Calculated properties

We ran r2SCAN+rVV10, corrected for spin-orbit coupling on palladium iodate (Pd(IO3)2) (#61) and found that its calculated smallest direct gap is 1.49 eV.